DFT results

| formula | symmetry | case | method | remark | B_0 [GPa] |
|---|---|---|---|---|---|
| Ba3Bi2 | R-3c, No. 167 | - | MACE-MPA-0 (machine-learned potential) | - | 17 |
| RhPdAs | P4/nmm, No. 129 | - | HSE06 | - | 172 |
| KGaPbS4 | I-4 | on the lattice of KGaSnS4 | SevenNet-l3i5 (machine-learned potential) | - | 20 |
| Mn5C3 | I4/mcm, No. 140 | - | MACE-MPA-0 (machine-learned potential) | doubtful: it relaxed to a cell whose proportions differ from the given one's by over 8% | 297 |
| BeHgMgS3 | Imm2, No. 44 | - | MACE-MPA-0 (machine-learned potential) | - | 60 |
| ZnTaNi2 | P4/mmm, No. 123 | - | SevenNet-l3i5 (machine-learned potential) | - | 185 |
| BaAuSn | Pnma, No. 62 | - | PBEsol | - | 51 |
| Nb4CuTe8 | F-43m, No. 216 | - | PET-OMat-S (machine-learned potential) | - | 59 |
| ordered Rb0.5K0.5PbP | P3m1, No. 156 | - | PBEsol | - | 25 |
| Ni5PdAl2 | I4/mmm | - | EAM (force field) | - | 86 |
| MgCd2Zn3S6 | P3m1, No. 156 | P3m1 ordered phase, 21% dissimilar pairs | PET-MAD-S 1.6+D3(BJ) (machine-learned potential) | - | 68 |
| ordered Ta0.625Nb0.375N | Amm2, No. 38 | - | MACE-MPA-0 (machine-learned potential) | - | 350 |
| Sr2CoCuP2 | P-6m2, No. 187 | - | PET-OMat-S (machine-learned potential) | - | 66 |
| CaF2-type PtAl2 | - | - | r2SCAN | - | 143 |
| Ca2Li5Al2 | P4/mmm | - | PET-OMAD-S (machine-learned potential) | - | 23 |
| Y4Po3Te | Pm-3m, No. 221 | - | PBEsol | - | 62 |
| CTe2 | Ibam | - | r²SCAN+D3(BJ) | - | 7 |
| RbMgCrCl6 | P312, No. 149 | - | PET-OMat-S (machine-learned potential) | - | 18 |
| Sc2PtCu2 | I4/mmm | - | r2SCAN | - | 127 |
| MnNi5Zn6 | Immm, No. 71 | - | PBEsol | - | 160 |
| HfNi4Cd | F-43m | - | HSE06 | - | 177 |
| Ca2Ir4InGe3 | P-4m2 | - | PBEsol | - | 142 |
| HfCu4Zn | F-43m, No. 216 | - | r2SCAN | - | 154 |
| Ag2AlF5 | Immm, No. 71 | - | PBEsol | - | 76 |